First-principles data

Formula  Space group  Functional  μ_Mn [μ_B]  μ_Co [μ_B]  μ_Pt [μ_B]
Mn2CoPt  P4/mmm  DFT-r2SCAN  3.59  1.57  0.40